First-principles data

gaseous InMe2Ph, name: dimethyl(phenyl)indium / ωB97M-V//ωB97X-D3(BJ) / change in the cation's energy on relaxing from the neutral's geometry: -0.83 eV
interstitially incorporated Pb in amorphous Si₃N₄, charge +1, Fermi level at the gap centre, ⟨lowest-energy site⟩ averaged over the simulation cells / r2SCAN (remark: not checked against measurements; a learned potential made the glass; charge or spin leaves the guest in some cells; the guest binds to a flaw of the glass in some cells) / solution energy (against bulk Pb): 2.63 eV / solution energy (against a free Pb atom): -0.18 eV